Computed values

According to r2SCAN+rVV10, InSe3Y [R3m] (at 600 K) has a heat-carrier mean free path (median) of 22 nm, a median vg (heat carriers) of 1.7 km/s and a median heat-carrier lifetime of 11 ps.
According to HSE06 + spin-orbit coupling, electrons in NH4GaF4 [I4/mcm] has a thermopower at 600 K for a doping level of 1e+18 cm⁻³ of -499 μV/K, a thermopower at 600 K for a doping level of 1e+19 cm⁻³ of -303 μV/K and a thermopower at 600 K for a doping level of 1e+20 cm⁻³ of -127 μV/K.
At the r2SCAN+rVV10 level, Se4TeZr [P2/m] shows a specific isochoric heat capacity cv at T = 298 K of 0.269 J g⁻¹ K⁻¹.
At the r²SCAN level, O4PrSb [P2_1/c] shows an electron Fröhlich parameter αe of 2.01, an electron polaron binding energy of 126 meV, an electron-polaron mass m_pol of 0.81 mₑ, a Fröhlich electron-phonon coupling parameter for holes of 5.71 and a mean LO phonon frequency ωLO of 61 meV.